Computed values

compound  symmetry  system  theory  volume [Å³ per atom]
ordered Ba<sub>0.5</sub>Sr<sub>0.5</sub>ZrO<sub>3</sub>  Pmm2  biaxially strained by -1.5% in the (001) plane  DFT-PBE  15
Au<sub>2</sub>HgSn  P-6m2  1 GPa  DFT (LDA)  21
ScGaO3  P63/mmc  +1.2% biaxial strain in the (11-20) plane  PET-OMat-S (machine-learned potential)  12
HfCrN2  P-6m2  -  DFT-PBEsol  10
Pb<sub>3</sub>CGe<sub>2</sub>  P3m1  -  DFT-PBEsol  27
ordered Cd<sub>0.5</sub>Zn<sub>0.5</sub>S<sub>0.75</sub>Se<sub>0.25</sub>  P3m1  [1-100] axis strained uniaxially by +2.4%  PBE+D3(BJ)  23
Mg<sub>3</sub>MnO<sub>4</sub>  C2/m  -  rigid-ion Morse (force field)  10
Fe<sub>3</sub>Co<sub>3</sub>Ga<sub>2</sub>C  P4mm  1.5 GPa  DFT-PBE  11
GeSiO4  Cmmm  -0.5% biaxial strain in the (100) plane  DFT-PBE  9
SiGe  P-3m1  +0.8% biaxial strain in the (11-20) plane  Tersoff (force field)  22
HfTaV<sub>4</sub>N<sub>6</sub>  P3m1  biaxially strained by -2.4% in the (10-10) plane  DFT-r2SCAN  9
Sr<sub>2</sub>TiRuO<sub>6</sub>  P4/mbm  biaxially strained by +1% in the (001) plane  SevenNet-l3i5 (machine-learned potential)  12